First-principles data

Formula & Space group & Case & Functional & Work function Φ [eV] & measured \\
\hline
Zr$_{2}$NbSi$_{2}$ & P4/mbm & (100)-oriented surface & r2SCAN meta-GGA & 3.90 & - \\
CaCu5-type YFe$_{5}$ & - & (11-21)-oriented surface & r2SCAN meta-GGA & 3.89 & - \\
Mg2ZrIr3 & P-3m1 & (11-20) surface & r2SCAN meta-GGA & 4.41 & - \\
Ni$_{5}$Pd$_{2}$ & Ibam & (110)-oriented surface & r2SCAN meta-GGA & 4.69 & - \\
omega-Zr & P6/mmm & (11-20) surface & r2SCAN meta-GGA & 4.19 & Zr (P63/mmc): work function = 4 eV (polycrystal, preferred literature value) \\
Mn$_{2}$Fe$_{3}$Ge & P6$_{3}$/mmc & (10-12)-oriented surface & r2SCAN meta-GGA & 3.88 & - \\
Pd$_{4}$Se & P-42$_{1}$c & (100)-oriented surface & r2SCAN meta-GGA & 4.95 & - \\
W2Si & I4/mcm & (101) surface & r2SCAN meta-GGA & 4.32 & - \\